Calculated properties

derived from the RPA on the volume (on r2SCAN's orbitals) run on HfCdMgLi₂O₅ in Cm, No. 8 finished: density (RPA) = 6.56 g cm⁻³